Relaxed structures from a DFT study of Nb on Si's site at the 90° Shockley partial in Si (Fd-3m)

They can include metastable forms and reference structures, such as a clean host or a free molecule. Learned potentials proposed many of the starting structures, and made any amorphous part.

The defect in the dipole's cell (NbSi575, charge -1), relaxed in r2SCAN:
576
Lattice="18.8602 -18.9094 0.0129 21.0645 18.9094 -0.0214 0 0 15.3992" pbc="T T T"
Si 19.632 -16.159 0.014
Si 21.82 -15.35 0.017
Si 15.02 -13.088 0.007
Si 21.733 -12.992 0.012
Si 17.249 -12.254 0.012
Si 23.918 -12.155 0.012
Si 10.541 -9.895 0.011
Si 17.241 -9.879 0.011
Si 23.905 -9.811 0.009
Si 19.471 -9.075 0.011
Si 19.516 -6.71 0.013
Si 26.152 -6.679 0.005
Si 8.261 -5.889 0.007
Si 15.07 -5.912 0.005
Si 21.746 -5.908 0.011
Si 28.366 -5.909 0.027
Si 15.174 -3.542 0.005
Si 21.86 -3.549 0.014
Si 3.682 -2.757 0.016
Si 17.449 -2.765 0.008
Si 24.094 -2.749 0.012
Si 17.744 -0.413 0.015
Si 24.341 -0.397 0.007
Si 1.08 0.389 0.019
Si 19.983 0.396 0.001
Si 33.916 2.515 0.009
Si 20.251 2.748 0.01
Si 26.95 2.723 0.01
Si 7.337 2.794 0.001
Si 13.741 2.895 0.018
Si 22.498 3.546 0.011
Si 15.95 3.604 0.008
Si 29.321 5.83 0.018
Si 16.011 5.94 0.007
Si 22.607 5.905 0.006
Si 31.578 6.602 0.003
Si 18.219 6.719 0.002
Si 24.849 6.686 0.01
Si 18.24 9.068 -0.001
Si 24.885 9.05 0.002
Si 13.853 9.841 0.015
Si 27.122 9.829 0.008
Si 20.452 9.851 -0.003
Si 13.839 12.176 0.035
Si 20.42 12.205 -0.01
Si 27.102 12.205 -0.003
Si 22.629 12.995 -0.009
Si 22.538 15.353 -0.012
Si 18.099 16.119 -0.017
Si 28.457 -3.565 0.055
Si 30.662 -2.794 0.115
Si 3.348 -0.398 0.075
Si 7.631 0.43 0.07
Si 29.26 3.441 0.053
Si 13.351 0.611 0.266
Si 31.321 -0.532 0.433
Si 11.136 0.617 1.258
Si 11.725 -3.433 1.805
Si 33.392 -0.64 1.789
Si 10.574 2.87 1.76
Si 16.29 -16.179 1.923
Si 18.495 -15.364 1.932
Si 18.406 -13.008 1.932
Si 25.02 -12.955 1.922
Si 13.879 -12.292 1.931
Si 20.615 -12.207 1.933
Si 13.886 -9.893 1.925
Si 20.593 -9.85 1.932
Si 27.189 -9.811 1.907
Si 9.427 -9.056 1.938
Si 16.125 -9.083 1.937
Si 29.408 -9.088 1.925
Si 22.803 -9.042 1.934
Si 29.415 -6.77 1.933
Si 16.167 -6.703 1.941
Si 22.841 -6.691 1.935
Si 9.437 -6.648 1.927
Si 18.415 -5.918 1.94
Si 25.058 -5.903 1.927
Si 11.69 -5.836 1.867
Si 18.525 -3.552 1.945
Si 25.156 -3.55 1.934
Si 4.837 -3.533 1.944
Si 33.793 -2.923 1.95
Si 20.776 -2.754 1.939
Si 14.064 -2.709 1.91
Si 21.012 -0.397 1.947
Si 27.622 -0.415 1.899
Si 23.26 0.405 1.926
Si 37.693 0.379 1.885
Si 4.07 2.761 1.932
Si 16.963 2.751 1.938
Si 23.588 2.752 1.94
Si 32.697 3.332 1.918
Si 19.186 3.548 1.938
Si 25.87 3.522 1.95
Si 6.221 3.61 1.905
Si 12.708 3.734 1.922
Si 32.706 5.756 1.916
Si 19.289 5.905 1.929
Si 25.962 5.89 1.937
Si 12.731 6.043 1.928
Si 14.947 6.743 1.931
Si 21.513 6.699 1.931
Si 8.338 6.775 1.862
Si 28.256 9.032 1.935
Si 14.953 9.072 1.934
Si 21.55 9.059 1.925
Si 23.775 9.85 1.925
Si 17.144 9.876 1.915
Si 17.105 12.228 1.898
Si 23.754 12.214 1.92
Si 19.31 12.987 1.917
Si 25.979 13.01 1.922
Si 19.213 15.332 1.905
Si 21.397 16.141 1.908
Si 21.073 18.498 1.909
Si 31.605 -5.996 1.996
Si 31.605 -3.672 2.045
Si 27.372 -2.773 1.954
Si 7.062 -2.707 1.955
Si 14.533 -0.377 2.012
Si 4.479 0.414 1.996
Si 16.753 0.395 1.966
Si 30.352 2.63 2.001
Si 28.227 6.637 1.959
Si 6.793 -0.339 2.105
Si 29.873 0.305 2.138
Si 11.237 -0.344 3.466
Si 34.346 0.33 3.715
Si 9.462 3.686 3.696
Si 26.089 -9.064 3.84
Si 12.775 -9.05 3.843
Si 12.795 -6.647 3.823
Si 10.665 -2.654 3.754
Si 24.317 -0.399 3.843
Si 36.622 -0.43 3.793
Si 1.097 0.399 3.835
Si 26.545 0.371 3.804
Si 33.986 2.68 3.822
Si 13.68 2.784 3.829
Si 36.202 3.517 3.827
Si 9.445 6.012 3.765
Si 31.601 6.614 3.847
Si 18.2 6.697 3.848
Si 18.23 9.051 3.838
Si 20.442 9.838 3.849
Si 20.414 12.192 3.842
Si 27.144 12.257 3.844
Si 22.62 12.988 3.842
Si 22.523 15.344 3.833
Si 18.126 16.13 3.838
Si 19.63 -16.153 3.86
Si 21.818 -15.347 3.866
Si 15.059 -13.028 3.853
Si 21.725 -12.995 3.86
Si 17.281 -12.225 3.858
Si 23.918 -12.194 3.857
Si 10.545 -9.888 3.858
Si 17.261 -9.859 3.858
Si 23.889 -9.849 3.856
Si 19.487 -9.065 3.859
Si 19.528 -6.704 3.859
Si 26.1 -6.736 3.852
Si 28.316 -6.033 3.851
Si 15.058 -5.882 3.865
Si 21.753 -5.903 3.859
Si 8.325 -5.81 3.862
Si 28.347 -3.725 3.857
Si 34.843 -3.642 3.891
Si 15.134 -3.502 3.873
Si 21.862 -3.547 3.86
Si 8.315 -3.393 3.853
Si 3.658 -2.764 3.858
Si 24.091 -2.753 3.856
Si 17.428 -2.749 3.874
Si 3.332 -0.404 3.863
Si 17.715 -0.397 3.938
Si 13.435 0.423 3.905
Si 19.978 0.4 3.904
Si 26.974 2.705 3.882
Si 20.256 2.754 3.868
Si 7.288 2.894 3.858
Si 22.503 3.55 3.864
Si 15.898 3.55 3.858
Si 29.345 5.815 3.9
Si 15.989 5.902 3.854
Si 22.613 5.912 3.857
Si 24.857 6.7 3.857
Si 11.638 6.776 3.852
Si 11.639 9.095 3.857
Si 24.9 9.072 3.851
Si 13.858 9.817 3.866
Si 27.143 9.866 3.852
Si 13.849 12.139 3.885
Si 16.035 12.938 3.866
Si 30.492 -2.884 3.977
Si 29.31 3.417 3.952
Si 7.701 0.603 4.123
Si 29.954 -0.62 4.387
Si 9.905 0.607 5.124
Si 27.765 -0.597 5.528
Si 10.439 2.853 5.629
Si 11.716 -3.443 5.74
Si 33.473 -0.431 5.697
Si 37.733 0.39 5.708
Si 8.35 6.752 5.716
Si 21.125 18.507 5.747
Si 16.295 -16.166 5.783
Si 18.5 -15.364 5.791
Si 18.408 -13.005 5.789
Si 25.015 -12.943 5.797
Si 13.937 -12.22 5.78
Si 20.616 -12.21 5.789
Si 20.589 -9.853 5.788
Si 13.915 -9.844 5.769
Si 27.193 -9.823 5.761
Si 9.43 -9.06 5.787
Si 16.151 -9.057 5.782
Si 22.797 -9.055 5.782
Si 29.399 -9.06 5.792
Si 9.437 -6.656 5.784
Si 16.187 -6.689 5.78
Si 22.829 -6.707 5.786
Si 29.405 -6.737 5.798
Si 31.615 -6.009 5.818
Si 18.433 -5.909 5.785
Si 25.041 -5.931 5.779
Si 11.686 -5.843 5.763
Si 25.118 -3.592 5.783
Si 4.817 -3.546 5.778
Si 18.545 -3.55 5.786
Si 27.333 -2.878 5.766
Si 33.724 -2.799 5.776
Si 7.029 -2.71 5.77
Si 14.025 -2.702 5.823
Si 20.797 -2.75 5.789
Si 21.084 -0.399 5.806
Si 4.31 0.406 5.821
Si 23.331 0.402 5.797
Si 16.946 2.749 5.79
Si 30.632 2.672 5.845
Si 4.065 2.771 5.782
Si 23.596 2.755 5.788
Si 19.175 3.548 5.787
Si 25.868 3.53 5.786
Si 32.857 3.495 5.779
Si 6.224 3.63 5.801
Si 12.652 3.586 5.757
Si 12.696 5.932 5.765
Si 19.28 5.911 5.782
Si 25.964 5.897 5.781
Si 32.781 5.867 5.769
Si 14.913 6.689 5.779
Si 21.51 6.694 5.78
Si 28.221 6.667 5.793
Si 14.94 9.025 5.784
Si 21.546 9.053 5.776
Si 28.253 9.051 5.778
Si 17.148 9.807 5.777
Si 23.771 9.844 5.774
Si 17.134 12.142 5.774
Si 23.746 12.207 5.768
Si 19.314 12.98 5.768
Si 25.968 13 5.766
Si 19.234 15.336 5.761
Si 21.417 16.144 5.765
Si 31.597 -3.689 5.855
Si 6.523 -0.374 5.883
Si 16.591 0.404 5.863
Si 14.268 -0.338 5.955
Si 31.275 0.364 6.014
Si 9.813 -0.375 7.31
Si 10.413 -2.685 7.596
Si 26.84 0.332 7.58
Si 34.542 0.364 7.59
Si 9.457 3.679 7.589
Si 9.435 6.003 7.644
Si 19.626 -16.156 7.723
Si 21.816 -15.351 7.723
Si 15.066 -13.012 7.713
Si 21.73 -12.993 7.717
Si 17.286 -12.212 7.717
Si 23.915 -12.159 7.715
Si 10.551 -9.881 7.716
Si 17.263 -9.846 7.714
Si 23.899 -9.816 7.712
Si 12.787 -9.067 7.698
Si 19.489 -9.055 7.715
Si 26.106 -9.031 7.689
Si 12.82 -6.679 7.676
Si 19.531 -6.693 7.716
Si 26.137 -6.69 7.704
Si 8.262 -5.889 7.708
Si 15.077 -5.905 7.709
Si 21.761 -5.897 7.715
Si 28.35 -5.925 7.722
Si 28.41 -3.582 7.725
Si 34.831 -3.641 7.672
Si 8.189 -3.513 7.698
Si 15.179 -3.536 7.709
Si 21.877 -3.537 7.717
Si 3.681 -2.755 7.721
Si 17.457 -2.76 7.714
Si 24.117 -2.744 7.711
Si 17.76 -0.41 7.726
Si 24.503 -0.404 7.663
Si 36.743 -0.421 7.653
Si 1.08 0.393 7.742
Si 20.008 0.396 7.718
Si 27.027 2.698 7.667
Si 34.011 2.686 7.713
Si 7.332 2.792 7.702
Si 20.255 2.75 7.711
Si 13.737 2.895 7.72
Si 29.331 3.441 7.702
Si 22.502 3.543 7.711
Si 36.217 3.532 7.704
Si 15.946 3.607 7.712
Si 29.356 5.833 7.698
Si 16.008 5.943 7.711
Si 22.608 5.903 7.706
Si 31.61 6.624 7.697
Si 11.639 6.75 7.685
Si 18.216 6.722 7.713
Si 24.85 6.684 7.704
Si 11.639 9.074 7.694
Si 18.239 9.07 7.719
Si 24.886 9.051 7.7
Si 13.856 9.809 7.708
Si 27.121 9.837 7.701
Si 20.451 9.852 7.701
Si 13.846 12.132 7.722
Si 20.421 12.205 7.698
Si 27.101 12.21 7.694
Si 16.033 12.936 7.681
Si 22.629 12.999 7.697
Si 22.538 15.356 7.697
Si 18.122 16.125 7.677
Si 30.629 -2.875 7.811
Si 3.347 -0.397 7.787
Si 7.627 0.428 7.77
Si 13.346 0.611 7.968
Si 31.181 -0.614 8.153
Si 11.132 0.617 8.958
Si 33.332 -0.628 9.296
Si 11.725 -3.433 9.507
Si 10.572 2.87 9.461
Si 18.408 -13.005 9.643
Si 25.02 -12.953 9.626
Si 13.887 -12.282 9.639
Si 20.617 -12.204 9.641
Si 13.891 -9.885 9.631
Si 20.598 -9.845 9.638
Si 27.188 -9.808 9.612
Si 9.43 -9.054 9.64
Si 16.13 -9.077 9.642
Si 29.401 -9.074 9.633
Si 22.808 -9.036 9.64
Si 29.407 -6.75 9.643
Si 16.174 -6.697 9.645
Si 22.852 -6.683 9.64
Si 9.438 -6.647 9.629
Si 18.424 -5.912 9.643
Si 25.071 -5.891 9.634
Si 11.69 -5.835 9.57
Si 4.837 -3.533 9.648
Si 18.539 -3.546 9.649
Si 25.178 -3.537 9.638
Si 33.783 -2.903 9.612
Si 14.063 -2.708 9.611
Si 20.798 -2.749 9.644
Si 21.096 -0.398 9.639
Si 27.723 -0.415 9.636
Si 23.391 0.387 9.608
Si 37.675 0.377 9.63
Si 23.617 2.743 9.622
Si 4.07 2.762 9.636
Si 16.962 2.754 9.639
Si 32.721 3.34 9.645
Si 19.187 3.548 9.638
Si 25.899 3.498 9.606
Si 6.221 3.612 9.607
Si 12.706 3.735 9.624
Si 32.718 5.763 9.623
Si 19.289 5.904 9.633
Si 25.975 5.874 9.615
Si 12.73 6.044 9.632
Si 28.231 6.649 9.626
Si 14.946 6.744 9.635
Si 21.514 6.699 9.629
Si 8.337 6.777 9.566
Si 28.257 9.04 9.621
Si 14.953 9.073 9.643
Si 21.551 9.059 9.627
Si 23.776 9.849 9.624
Si 17.141 9.882 9.642
Si 23.755 12.213 9.622
Si 19.306 12.991 9.621
Si 25.979 13.01 9.623
Si 19.206 15.337 9.617
Si 21.391 16.143 9.618
Si 21.062 18.499 9.634
Si 16.292 -16.177 9.651
Si 18.497 -15.362 9.651
Si 31.62 -6.053 9.677
Si 31.632 -3.749 9.719
Si 27.4 -2.759 9.656
Si 7.061 -2.707 9.656
Si 14.531 -0.377 9.711
Si 4.482 0.415 9.703
Si 16.75 0.397 9.665
Si 30.382 2.656 9.671
Si 17.1 12.236 9.654
Si 6.795 -0.339 9.808
Si 29.959 0.334 9.845
Si 11.235 -0.344 11.165
Si 34.081 0.108 11.448
Si 9.465 3.691 11.397
Si 12.771 -9.055 11.547
Si 26.106 -9.032 11.545
Si 12.794 -6.65 11.526
Si 10.664 -2.653 11.454
Si 36.492 -0.443 11.491
Si 1.097 0.398 11.546
Si 13.681 2.783 11.529
Si 22.516 3.542 11.547
Si 22.62 5.906 11.548
Si 9.448 6.017 11.466
Si 31.587 6.605 11.542
Si 24.865 6.688 11.541
Si 24.904 9.063 11.543
Si 20.441 9.841 11.55
Si 27.145 9.861 11.546
Si 20.411 12.196 11.545
Si 27.146 12.253 11.542
Si 22.618 12.986 11.543
Si 22.519 15.341 11.538
Si 18.096 16.14 11.537
Si 19.638 -16.153 11.57
Si 21.824 -15.341 11.571
Si 15.019 -13.09 11.561
Si 21.732 -12.988 11.565
Si 17.25 -12.257 11.565
Si 23.926 -12.179 11.56
Si 10.545 -9.893 11.563
Si 17.247 -9.883 11.562
Si 23.905 -9.83 11.56
Si 19.477 -9.075 11.562
Si 19.529 -6.71 11.562
Si 26.137 -6.693 11.56
Si 15.056 -5.884 11.566
Si 21.759 -5.9 11.563
Si 28.349 -5.941 11.567
Si 8.325 -5.81 11.562
Si 28.424 -3.608 11.571
Si 15.134 -3.504 11.572
Si 21.885 -3.542 11.566
Si 8.315 -3.393 11.554
Si 30.615 -2.863 11.635
Si 3.656 -2.766 11.562
Si 17.429 -2.75 11.57
Si 24.124 -2.742 11.568
Si 3.332 -0.406 11.569
Si 17.727 -0.399 11.623
Si 24.415 -0.393 11.575
Si 13.432 0.424 11.603
Si 19.998 0.395 11.576
Si 26.683 0.382 11.575
Si 33.91 2.523 11.553
Si 20.266 2.748 11.558
Si 26.969 2.731 11.568
Si 7.292 2.896 11.558
Si 36.14 3.434 11.557
Si 29.269 3.474 11.585
Si 15.898 3.554 11.559
Si 15.988 5.907 11.558
Si 29.326 5.85 11.572
Si 18.2 6.698 11.554
Si 11.64 6.787 11.553
Si 11.642 9.11 11.559
Si 18.229 9.051 11.552
Si 13.861 9.831 11.574
Si 13.851 12.155 11.599
Si 15.996 13.052 11.588
Si 34.755 -3.483 11.667
Si 30.993 -0.563 11.722
Si 7.706 0.606 11.823
Si 9.909 0.609 12.825
Si 10.443 2.855 13.328
Si 11.715 -3.443 13.439
Si 37.674 0.353 13.386
Si 8.358 6.767 13.415
Si 21.091 18.5 13.437
Si 16.283 -16.207 13.483
Si 18.487 -15.377 13.491
Si 18.398 -13.018 13.489
Si 25.025 -12.934 13.496
Si 13.875 -12.303 13.481
Si 20.61 -12.211 13.489
Si 13.882 -9.9 13.469
Si 20.591 -9.852 13.488
Si 27.208 -9.805 13.461
Si 9.425 -9.062 13.486
Si 16.123 -9.093 13.481
Si 22.803 -9.042 13.483
Si 29.412 -9.024 13.49
Si 9.435 -6.657 13.483
Si 16.172 -6.714 13.479
Si 22.848 -6.688 13.488
Si 29.433 -6.691 13.5
Si 18.42 -5.925 13.483
Si 25.067 -5.893 13.485
Si 31.641 -5.938 13.527
Si 11.683 -5.844 13.463
Si 4.82 -3.551 13.477
Si 18.538 -3.561 13.482
Si 25.178 -3.543 13.496
Si 20.791 -2.756 13.484
Si 27.415 -2.797 13.511
Si 7.031 -2.71 13.469
Si 14.023 -2.702 13.52
Si 33.642 -2.347 13.502
Si 27.734 -0.463 13.524
Si 21.068 -0.404 13.489
Si 4.32 0.409 13.518
Si 16.592 0.403 13.548
Si 23.306 0.405 13.475
Nb 32.614 0.526 13.502
Si 30.354 2.606 13.515
Si 16.95 2.747 13.485
Si 4.076 2.774 13.482
Si 23.587 2.756 13.484
Si 32.723 3.327 13.485
Si 19.183 3.542 13.479
Si 25.854 3.538 13.485
Si 6.232 3.637 13.5
Si 12.655 3.588 13.455
Si 32.694 5.765 13.472
Si 12.7 5.935 13.462
Si 19.287 5.903 13.477
Si 25.955 5.901 13.479
Si 14.913 6.7 13.483
Si 21.516 6.691 13.474
Si 28.212 6.665 13.493
Si 14.937 9.04 13.493
Si 28.249 9.048 13.479
Si 21.55 9.051 13.471
Si 17.136 9.841 13.473
Si 23.775 9.837 13.469
Si 17.106 12.188 13.467
Si 23.749 12.201 13.465
Si 19.302 12.989 13.466
Si 25.971 12.994 13.466
Si 19.213 15.342 13.459
Si 21.402 16.141 13.463
Si 31.678 -3.601 13.567
Si 6.529 -0.374 13.581
Si 14.268 -0.339 13.648
Si 29.991 0.259 13.664
Si 9.817 -0.374 15.01
Si 34.754 -3.523 15.304
Si 10.413 -2.685 15.295
Si 36.685 -0.441 15.333
Si 34.403 0.141 15.272
Si 9.462 3.682 15.287
Si 9.441 6.007 15.341
Si 12.776 -9.081 15.394
Si 26.113 -9.022 15.385
Si 12.814 -6.688 15.372
Si 8.189 -3.514 15.396
Si 26.593 0.379 15.379
Si 36.14 3.434 15.374
Si 11.644 6.755 15.379
Si 11.647 9.081 15.384
Si 16.005 13.026 15.358
